Q: What does HSE06 on r2SCAN geometries give for an In atom (with a share of the trapped electrons; neighbours O at 2.17, 2.22, 2.26, 2.29 and 2.34 Å; nearest metal In at 2.86 Å; 1.82 Å from the defect) at an O vacancy with one H 2.8 Å away (charge -1; as H on metal; the missing O was bonded to 3 In; the metals nearest to the vacant site are In at 1.6 Å, In at 1.8 Å, In at 2.3 Å, In at 3.2 Å and Ga at 3.6 Å) in amorphous In-Ga-Zn-O (In:Ga:Zn = 3:1:1) (remark: such values missed their lab check, which had only other elements; a learned potential made the glass; it may ionize in a larger cell; metals trap two of the electrons, and in HSE06 such forms are almost never as stable as charge +1)?
A: The C_Q(¹¹⁵In) is 192 MHz and the asymmetry parameter η of the electric field gradient tensor is 0.52.